- Mn2PtGe (P4/mmm), -3.6% uniaxial strain along [100]: HSE12 (remark: without LO-TO splitting) maximum zone-center phonon frequency (no LO-TO splitting) 249 cm⁻¹
- CaSr₃S₄ (P4/mmm), +1.5% biaxial strain in the (100) plane: r2SCAN (remark: without LO-TO splitting) maximum zone-center phonon frequency (no LO-TO splitting) 271 cm⁻¹
- In₃Sb₂ (P3̄m1): MACE-MPA-0 (machine-learned potential) (remark: without LO-TO splitting) maximum zone-center phonon frequency (no LO-TO splitting) 118 cm⁻¹
- Cr6AlGe (Pm-3), on the lattice of Mo6AlGe: r2SCAN (remark: without LO-TO splitting) maximum zone-center phonon frequency (no LO-TO splitting) 340 cm⁻¹
- SrMgLaIn (P4mm): PET-MAD-S 1.6 (machine-learned potential) (remark: without LO-TO splitting) maximum zone-center phonon frequency (no LO-TO splitting) 174 cm⁻¹
- Cu₂ZnSnSeTe₃ (Cm), +1% biaxial strain in the (001) plane: PET-OMat-S (machine-learned potential) (remark: without LO-TO splitting) maximum zone-center phonon frequency (no LO-TO splitting) 190 cm⁻¹
- Y₃AlN (Pm3̄m): r2SCAN (remark: without LO-TO splitting) maximum zone-center phonon frequency (no LO-TO splitting) 426 cm⁻¹
- AgZnAsO₄ (I4̄), -0.75% biaxial strain in the (001) plane: PBEsol (remark: without LO-TO splitting) maximum zone-center phonon frequency (no LO-TO splitting) 792 cm⁻¹